SnGa$_3$CN$_3$ (Pm, no. 6) | mBEEF | V/N 12.6 Å³/atom
BiPbCsCl$_6$ (P312, no. 149) | LDA (remark: doubtful: it relaxed to a cell whose proportions differ from the given one's by over 8%) | V/N 34.5 Å³/atom
Al$_2$Au$_3$ (I4/mmm, no. 139) | PET-OMAD-S (machine-learned potential) | softest optical mode frequency at q = 0 (negative if unstable) 31.95 1/cm
Al1 In1 O6 W1 (No. 149), (101̄0)-plane biaxial strain: +2% | HSE06 | calculated E$_g$ 3.63 eV
Zn$_3$BeTe$_4$ (I$\bar{4}$2m, no. 121) | PBEsol (remark: without LO-TO splitting) | top zone-centre optical mode 447 1/cm
In$_4$ZnCdO$_8$ (R3m, no. 160), (0001) biaxial strain, ε = -0.8% | AM05 | V/N 13.4 Å³/atom
Mg2Cd3S5 (R-3m), +1% biaxial strain in the (10-10) plane | PBEsol | V/N 19.0 Å³/atom
Al$_2$La$_2$S (C2/m, no. 12) | PET-MAD-S 1.6 (machine-learned potential) | V/N 25.9 Å³/atom
M'-lutetium tantalate (P2/c, no. 13), (100) biaxial strain, ε = +1.2% | DD-RSH-CAM | calculated E$_g$ 7.05 eV
ordered Sc$_{0.5}$In$_{0.5}$N (Pmmm, no. 47) | r²SCAN | V/N 12.1 Å³/atom
NaHgSbTe4 (I-4) | PBEsol | average electron effective mass 0.19 m₀
Mo$_4$TiNb (Cmmm, no. 65) | HISS | near-Fermi-level density of states (DOS, window half-width ≈ 0.2 eV) 0.454 states/eV per atom